DFT results

Compound & Symmetry & System & Method & ΔE vs. the undeformed cell [meV/atom] & Uniaxial stress σ (positive in tension) [GPa] \\
\hline
Mg2GeO4 & Imma & +2% [001] uniaxial strain, lateral dimensions fixed & GAM & 2.138 & 3.770 \\